Computed values

DFT (r2SCAN) gives VMnCoAl in P4mm a formation energy from the elements of -0.27 eV/atom.

DFT (r2SCAN) gives Y5Mg4Zr in P4/mmm a formation energy from the elements of -0.05 eV/atom.

DFT (r2SCAN) gives Sr2Ga2Al in C2/m a formation energy from the elements of -0.44 eV/atom.

DFT (r2SCAN) predicts that ScNiZnIn in F-43m has a formation energy from the elements of -0.38 eV/atom.

DFT (r2SCAN) gives Er2Mn3Si5 in P4/mnc a formation energy from the elements of -0.59 eV/atom.

r2SCAN+rVV10 gives AlPoI in P21/c a formation energy from the elements of -0.51 eV/atom.

r2SCAN+rVV10 gives HgZnI2 in Cmme a formation energy from the elements of -0.40 eV/atom.

r2SCAN+U gives MgVF6 in C2 a formation energy from the elements of -3.32 eV/atom.